We ran PBEsol+DMFT on Fe5NiGa2 (I4/mmm) and found that its maximum long-time d-shell magnetic moment in the paramagnetic phase is 1.922 Bohr magnetons and its largest instantaneous d-electron local moment is 2.394 Bohr magnetons.